First-principles data

r²SCAN+D4+SOC gives the neutral gallium vacancy (next to 3 P and 1 Sb) in monoclinic GaInPSb (Cm) (36 atoms per supercell, pure elements as reference) (remark: doubtful: it includes the strain energy of another functional's geometry) an E_f of 3.30 eV.
r²SCAN gives the neutral oxygen vacancy (next to 2 Ga and 1 Ge) in monoclinic Ga₂GeO₈Sc₂ (C2/m) (26 atoms per supercell, pure elements as reference) an E_f of 5.60 eV.
GGA-PBEsol predicts that a neutral Pd vacancy in Sr3Pd6Bi2Sb (P-3m1) (36-atom cell, from the pure elements) has an E_f of 0.82 eV.
PBEsol+D3(BJ) predicts that neutral gallium on the indium site (next to 1 In and 3 S) in monoclinic GaInSTe (Pm) (32 atoms per supercell, pure elements as reference) (remark: doubtful: it includes the strain energy of another functional's geometry) has an E_f of 0.02 eV.
HSE06 predicts that a neutral Si-on-Hf antisite (site 3 of 4) in HfSiC2 (P3m1) (48-atom cell, from the pure elements) (remark: doubtful: it includes the strain energy of another functional's geometry) has an E_f of 0.60 eV.
GGA-PBEsol predicts that the neutral beryllium vacancy in tetragonal beryllium cadmium selenide (BeCdSe₂) (I4̄2d) (32 atoms per supercell, pure elements as reference) (remark: doubtful) has an E_f of 3.46 eV.
HSE06 predicts that a neutral Au-on-La antisite in CaLaAuSn (F-43m) (32-atom cell, from the pure elements) (remark: doubtful: it includes the strain energy of another functional's geometry) has an E_f of 2.21 eV.
WC predicts that a neutral Pd vacancy (next to 3 Cu, 1 Ni and 8 Pd) in Pd6NiCu (C2/m) (32-atom cell, from the pure elements) (remark: doubtful: it includes the strain energy of another functional's geometry) has an E_f of 1.69 eV.